| Formula | Symmetry | System | Method | Result |
|---|---|---|---|---|
| HfNbSnS6 | P312 | - | HSE06+D3(BJ) | calculated band gap 0.00 eV |
| C18H10S4 | P-1, triclinic | at 8 GPa | r²SCAN+D3(BJ) | calculated band gap 0.56 eV |
| Mo3S4Se2 | Cm, monoclinic | +1.5% biaxial strain in the (001) plane | HSE06+D3 | length of lattice vector a 15.88 angstrom; b lattice parameter 3.226 angstrom; length of lattice vector c 7.256 angstrom; density 5.643 g cm⁻³; ⟨d_NN⟩ 2.405 angstrom; smallest first-neighbour distance of molybdenum 2.369 angstrom |
| Ni4AgSe8 | F-43m | +0.8% uniaxial strain along [111] | PET-OMAD-S (machine-learned potential) | E(ε) − E(0) 0.239 meV per atom; axial stress under uniaxial loading (tensile positive) 0.480 GPa |
| Pd8Te | I4/mmm, tetragonal | - | r2SCAN meta-GGA | length of lattice vector a 8.330 angstrom; length of lattice vector c 4.056 angstrom; density 11.55 g cm⁻³; ⟨d_NN⟩ 2.763 angstrom; smallest first-neighbour distance of palladium 2.759 angstrom; first-shell Pd bond distance (max.) 2.838 angstrom |
| Mo2Se3Te | P-1, triclinic | P-1 order with 46% unlike pairs | r2SCAN meta-GGA | DOS within ~0.4 eV of E_F 0.262 states/eV per atom |
| KNaBeGeCl6 | R3 | - | revM06 | calculated band gap 6.83 eV |
| YCa2O3 | P-3m1, trigonal | - | HSE06 hybrid DFT | incompressibility 130 GPa |